DFT results

a-InGaZnO (In:Ga:Zn = 5:1:6), In atom (neighbours O at 2.11, 2.16, 2.18, 2.23, 2.31 and 2.36 Å; nearest metal Zn at 2.95 Å; 4.38 Å from the defect) at an O vacancy (charge +1; the missing O was bonded to 1 In, 1 Ga and 1 Zn; nearest metals Ga at 1.8 Å, Zn at 2.1 Å, In at 2.4 Å, Zn at 3.3 Å and Zn at 3.8 Å) by r²SCAN (remark: not checked against measurements; a learned potential made the glass; it may ionize in a larger cell; this method's Ga and In couplings were 30 to 70% too small in two measured radicals; the isotropic part lacks core polarization; this form is never the stable one in HSE06) → isotropic ¹¹⁵In hyperfine coupling 65.1 MHz, principal ¹¹⁵In hyperfine value (smallest in size) 64.2 MHz, principal ¹¹⁵In hyperfine value (middle in size) 64.4 MHz, principal ¹¹⁵In hyperfine value (largest in size) 66.8 MHz
a-InGaZnO (In:Ga:Zn = 1:3:2), In atom (neighbours O at 2.05, 2.12, 2.13, 2.17 and 2.29 Å; nearest metal Ga at 3.06 Å; 5.7 Å from the defect) at an O vacancy (charge +1; the missing O was bonded to 2 Ga and 2 Zn; nearest metals Zn at 1.4 Å, Ga at 1.8 Å, Zn at 2.3 Å, Ga at 2.3 Å and Ga at 3.4 Å) by r²SCAN (remark: not checked against measurements; a learned potential made the glass; this method's Ga and In couplings were 30 to 70% too small in two measured radicals; the isotropic part lacks core polarization; this form is never the stable one in HSE06) → isotropic ¹¹⁵In hyperfine coupling 41.2 MHz, principal ¹¹⁵In hyperfine value (smallest in size) 40.9 MHz, principal ¹¹⁵In hyperfine value (middle in size) 41.1 MHz, principal ¹¹⁵In hyperfine value (largest in size) 41.5 MHz